DFT results

a TiVGe4(110) slab (F222, orthorhombic) (6.5 Å thick film) was studied in GGA-PBE, where its calculated electronic band gap equals 0.00 eV.

Within GGA-PBEsol, the (100) surface of K5Ba2Sb3 (I4/mmm) (8.7 Å film) is found to have a calculated electronic band gap of 0.00 eV.

Within GGA-PBEsol, Pd4GeSi3 (Pm, monoclinic) is found to have a calculated electronic band gap of 0.00 eV.

Experiment gives Si0.5Ge0.5 (alloy, amorphous) an optical gap of 1.45 eV (film, hydrogenated a-Si,Ge:H, about 50 at.% Ge, glow discharge, Tauc plot). Within HSE06@PBE, a SiGe(010) slab (Pmm2, orthorhombic) (5.9-Å-thick slab passivated with hydrogen) is found to have a calculated electronic band gap of 2.25 eV.

Experiment gives bulk InSb (zincblende, F-43m) a band gap of 0.18 eV (298 K). Within GGA-PBE, a zinc-blende indium(III) antimonide(110) slab (9.4 Å thick film) is found to have a calculated electronic band gap of 0.70 eV.

SrCaTi2O6 (P4/mmm, tetragonal) was studied in r²SCANh, where its calculated electronic band gap equals 3.03 eV.

Experimentally, bulk AlPO4 (phase not stated) has an optical gap of 8.1 eV. Within HSE, the (001) surface plane of aluminum orthophosphate (AlPO4) (P21, monoclinic) (9.0 Å thick film) is found to have a calculated electronic band gap of 5.45 eV.

Zn2Cd2S3Se (Amm2) was studied in r²SCANh, where its calculated electronic band gap equals 2.05 eV.

Within DFT-LDA, Ga3Sc2AlPN5 (P3) is found to have a calculated electronic band gap of 2.25 eV.

a TaW2Mo2(100) slab (C2/m, monoclinic) (19.4 Å thick film) was studied in DFT-LDA, where its calculated electronic band gap equals 0.00 eV.

Experimentally, bulk Al4C3 (R-3m) has a band gap of 2.0 eV (approximate value). a rhombohedral aluminium carbide(11-20) slab (8.4 Å thick film) was studied in PBE+D3(BJ), where its calculated electronic band gap equals 0.94 eV.

Within HSE06@PBE, SnSi3O8 (C2, monoclinic) is found to have a calculated electronic band gap of 5.44 eV.

Within GGA-PBE, Mn2ZnAl (P4/mmm, tetragonal) is found to have a calculated electronic band gap of 0.00 eV.

a RuPdNiSi6(100) slab (I4mm, tetragonal) (7.8 Å thick film) was studied in GGA-PBEsol, where its calculated electronic band gap equals 0.00 eV.

Within HSE06@PBE, La2YAl3O9 (P-3m1, trigonal) is found to have a calculated electronic band gap of 4.95 eV.

Pd3Pt3Ga2 (Fmmm, orthorhombic) was studied in GGA-PBE, where its calculated electronic band gap equals 0.00 eV.